* amorphous In-Zn oxide (In:Zn = 1:1), nearest metal to an H on metal at an O vacancy holding one H (charge +1): r²SCAN (remark: such values missed their lab check; a learned potential made the glass; some sites aren't minima in HSE06; some sites include a lasting rearrangement of the glass) ⁶⁷Zn QCC magnitude (C_Q), avg. of 14 sites where the metal is Zn 19.8 MHz, lowest absolute value of C_Q(⁶⁷Zn) across 14 Zn-occupied sites 10.7 MHz, largest absolute ⁶⁷Zn quadrupole coupling constant C_Q among 14 sites occupied by Zn 31.6 MHz, 1σ spread in the magnitude of C_Q(⁶⁷Zn) across 14 Zn sites 7.1 MHz
* amorphous oxide of Ga and Zn in the atomic ratio 1:2, metal atom (of those within 4 Å) whose 1s level changes most at interstitial H (charge +1): HSE06 on r2SCAN geometries (remark: such values missed their lab check; a learned potential made the glass; some sites include a lasting rearrangement of the glass) ⁶⁷Zn QCC magnitude (C_Q), avg. of 17 sites where the metal is Zn 25.7 MHz, lowest absolute value of C_Q(⁶⁷Zn) across 17 Zn-occupied sites 8.1 MHz, largest absolute ⁶⁷Zn quadrupole coupling constant C_Q among 17 sites occupied by Zn 50.9 MHz, 1σ spread in the magnitude of C_Q(⁶⁷Zn) across 17 Zn sites 10.1 MHz
* amorphous In-Ga-Zn oxide (In:Ga:Zn = 1:1:2), metal atom (of those within 4 Å) whose 1s level changes most at interstitial H (charge +1): r²SCAN (remark: such values missed their lab check; a learned potential made the glass; some sites include a lasting rearrangement of the glass) ⁶⁷Zn QCC magnitude (C_Q), avg. of 17 sites where the metal is Zn 23.0 MHz, lowest absolute value of C_Q(⁶⁷Zn) across 17 Zn-occupied sites 12.6 MHz, largest absolute ⁶⁷Zn quadrupole coupling constant C_Q among 17 sites occupied by Zn 50.0 MHz, 1σ spread in the magnitude of C_Q(⁶⁷Zn) across 17 Zn sites 9.2 MHz, gallium-71 quadrupolar coupling magnitude C_Q averaged across 11 sites where the atom is gallium 17.1 MHz, lowest absolute value of e²qQ/h (C_Q) for ⁷¹Ga among 11 such sites occupied by gallium 6.9 MHz
* amorphous indium gallium zinc oxide with an atomic ratio of In:Ga:Zn = 3:1:1, nearest metal to an H on metal at an O vacancy holding two H (charge 0): HSE06 on r2SCAN geometries (remark: such values missed their lab check; a learned potential made the glass; some sites aren't minima in HSE06; some sites include a lasting rearrangement of the glass) ⁶⁷Zn QCC magnitude (C_Q), avg. of 7 sites where the metal is Zn 16.4 MHz, lowest absolute value of C_Q(⁶⁷Zn) across 7 Zn-occupied sites 9.8 MHz, largest absolute ⁶⁷Zn quadrupole coupling constant C_Q among 7 sites occupied by Zn 21.8 MHz, 1σ spread in the magnitude of C_Q(⁶⁷Zn) across 7 Zn sites 4.8 MHz
* amorphous indium gallium zinc oxide with an atomic ratio of In:Ga:Zn = 3:2:1, nearest metal to an H on metal at interstitial H (charge -1): LAK on r2SCAN geometries (remark: such values missed their lab check; a learned potential made the glass; some sites include a lasting rearrangement of the glass; most sites probably have a lower form) ⁶⁷Zn QCC magnitude (C_Q), avg. of 7 sites where the metal is Zn 15.7 MHz, lowest absolute value of C_Q(⁶⁷Zn) across 7 Zn-occupied sites 6.2 MHz, largest absolute ⁶⁷Zn quadrupole coupling constant C_Q among 7 sites occupied by Zn 25.8 MHz, 1σ spread in the magnitude of C_Q(⁶⁷Zn) across 7 Zn sites 7.8 MHz, gallium-71 quadrupolar coupling magnitude C_Q averaged across 9 sites where the atom is gallium 21.2 MHz, lowest absolute value of e²qQ/h (C_Q) for ⁷¹Ga among 9 such sites occupied by gallium 11.9 MHz
* amorphous indium gallium zinc oxide with an atomic ratio of In:Ga:Zn = 4:2:3, nearest metal to an H on metal at an O vacancy holding one H (charge -1; with two electrons trapped on metals): r²SCAN (remark: such values missed their lab check; a learned potential made the glass; most sites may ionize in a larger cell; most sites are probably less stable than at charge +1) ⁶⁷Zn QCC magnitude (C_Q), avg. of 8 sites where the metal is Zn 21.5 MHz, lowest absolute value of C_Q(⁶⁷Zn) across 8 Zn-occupied sites 14.0 MHz, largest absolute ⁶⁷Zn quadrupole coupling constant C_Q among 8 sites occupied by Zn 31.9 MHz, 1σ spread in the magnitude of C_Q(⁶⁷Zn) across 8 Zn sites 6.1 MHz